DFT results

When the reaction [C4H7O2]* + HfCl4 → Cl* + [C4H7O2]HfCl3 at a full inhibitor layer of butanoic acid (bound by nPrCOOH + NH2* → C4H7O2* + NH3; 4.3 per nm²), less one molecule per cell, on a-Si3N4 slab terminated by NH2 (4.3 nm⁻²) and NH (4.3 nm⁻²) (1.16 nm² surface unit cell) is calculated with rev-vdW-DF2//r²SCAN+rVV10 (remark: not checked against measurements; its edge-sharing tetrahedra may be unusually reactive; one patch of a glass that a learned potential made; the slab has a lower form), the reaction energy before product desorption, relative to the separated reactants is -0.68 eV and the net reaction energy with reactants and products at infinite separation is 0.29 eV.

When an O atom (neighbours Ga at 1.87 Å (which has 4 O), Ga at 1.91 Å (5 O), Zn at 2.15 Å (4 O), Zn at 2.24 Å (3 O); 3.17 Å from the defect) at an O vacancy (charge 0; the missing O was bonded to 1 Ga and 3 Zn; nearest metals Ga at 1.6 Å, Zn at 1.8 Å, Zn at 1.8 Å, Zn at 3.1 Å and Ga at 3.4 Å) in a-InGaZnO4 (cooling rate 3 K/ps) (1 eV smearing, energy calibration from the experimental ZnO peak position) is calculated with LAK with a full core hole on r²SCAN geometries (remark: such values missed their lab check; a learned potential made the glass), the oxygen K-edge photoabsorption onset (defined by σ reaching 0.25 Mb) is 532.97 eV, the centre of gravity of the oxygen K-edge X-ray absorption spectrum over 528–548 eV is 538.32 eV, the energy of the 1st of 3 peaks in the oxygen K-edge X-ray absorption spectrum is 535.1 eV, the photon energy of O K-edge absorption peak 2 of 3 is 537.7 eV and the energy position of peak 3 of 3 in the O K-edge absorption spectrum is 544.1 eV.

We ran ωB97M-V/C-PCM//B3LYP-D4 on the cleavage of the Ti–O bond by HF in water for the TiF3-OTi(OH)3 cluster model of TiO2 (3 additional explicit H₂O, etchant at 1 mol L⁻¹, path starting with binding of the new group at the metal center) (remark: this method missed its lab check; no saddle was found, so a constrained structure stands in for it; includes the metal's uptake of water; the metal may hold too few waters; forms with a further bridge, which can be much lower, were left out) and found that its G(TS2) − G(separated reactants) for the Ti–O bond-breaking step at 25 °C is 5.6 kJ/mol.

We ran PBE0-D3(BJ)//ωB97X-D3(BJ) on the gas-phase dissociative electron attachment e⁻ + HiPr-fmd → CH3CHNHCHNCH(CH3)2 + CH3⁻ (parent molecule: N,N'-diisopropylformamidine) (remark: not checked against measurements) and found that its thermochemical threshold Eth(0 K) is 3.39 eV.

We ran r²SCAN+rVV10 on a near-interface O dangling bond bonded to three Hf for a-HfO2 on 1L-MoS2 (1.5 Å into the a-HfO2 from interface 2) (remark: one site in one model; a metastable level in HSE06; the same calculation in HSE06 missed its lab check) and found that its (0/-1) charge transition level above the VBM of monolayer MoS2 is 0.11 eV.

When the extrinsic stacking fault on (111) in Pb (Fm-3m) is calculated with PBEsol on r²SCAN geometries (remark: not checked against measurements), the planar fault energy is 54.4 mJ/m².

When a Ga dangling bond (backed by three N) near the interface of SiO2 on the polar faces of GaN (0.7 Å into the GaN from interface 1, the Ga face, (0001), of GaN against SiO2, total charge 0, reaction: among the atoms of Ga• + HF, a step that breaks N-Ga, Ga-F and O-H and forms Ga-H, Ga-F and Ga-O) is calculated with r²SCAN+rVV10 (remark: one path at one site in one model; not checked against measurements), the reaction energy is 1.19 eV.

We ran binary-encounter-Bethe (BEB) theory on Hartree-Fock orbitals with an ωB97M-V threshold on gaseous OsBr2 (name: osmium dibromide) (remark: not checked against measurements; Hartree-Fock's electronic state may differ from DFT's) and found that its total electron-impact ionization cross section at 10 eV is 0.0510 Å², its total electron-impact ionization cross section at 12 eV is 0.412 Å², its total electron-impact ionization cross section at 15 eV is 2.41 Å², its total electron-impact ionization cross section at 20 eV is 5.62 Å², its total electron-impact ionization cross section at 30 eV is 9.46 Å² and its total electron-impact ionization cross section at 50 eV is 12.1 Å².

When the reaction Al-O + H2 → Al-H + H-O of one molecule with one Al-O bond in a-Al2O3 (for one representative 1.78 Å Al–O bond, attacked Al coordinated by 5 O, leaving O by 3 Al, at 129° and 136° to the breaking bond) is calculated with PBE0-D3(BJ) on r²SCAN+rVV10 geometries (remark: the same calculation in r2SCAN+rVV10 missed its lab check on reaction energies; a learned potential made the glass; other bonds change too; the search is unsure in glasses with a metal; the attacked bond doesn't fully break), the reaction energy ΔE referenced to the isolated molecule and the bare glass, negative if favorable is 1.64 eV.

We ran r²SCAN-D4//ωB97X-D3(BJ) on the gas-phase dissociative ionization e⁻ + ReO2F3 → ReO2F2 + F⁺ + 2 e⁻ (remark: not checked against measurements) and found that its thermochemical threshold Eth(0 K) is 21.96 eV.

We ran optB88-vdW//r²SCAN+rVV10 on bis(ethylcyclopentadienyl)ruthenium adsorbed on a full inhibitor layer of butanethiol (bound by BuSH → C4H9S* + ½ H2; 6.1 per nm²), less one molecule per cell, on Cu(111) (clean surface) (1.48 nm² surface unit cell) (remark: not checked against measurements) and found that its molecular ΔE_ads (negative for binding) is -1.03 eV.

We ran r²SCAN+rVV10 on the reaction O-H* + Hf(NMe2)4 → O-Hf(NMe2)3* + HNMe2 (Hf(NMe2)4 = tetrakis(dimethylamido)hafnium) at a full inhibitor layer of trimethoxy(propyl)silane (bound by Si(nPr)(OMe)3 + H* → SiC5H13O2* + CH4O; 2.0 per nm²) on amorphous WO3 with an OH density of 4.1 nm⁻², as a model of native W oxide (1.46 nm² surface unit cell) (remark: not checked against measurements; from a constrained structure, not a true saddle; its electronic state is in doubt; one patch of a glass that a learned potential made) and found that its activation barrier from the adsorbed state is 1.03 eV.